r2SCAN gives the point defect Cr(Al) in zinc-blende aluminum arsenide (F-43m) (-1 charge state with 4 unpaired e⁻) a distance from Cr to As (the 3 nearest As) of 2.50 Å, a stretching force constant between Cr and As (the 3 nearest As) of 5.4 eV/Å², a distance from Cr to As (the 4th nearest As) of 2.51 Å and a stretching force constant between Cr and As (the 4th nearest As) of 5.1 eV/Å².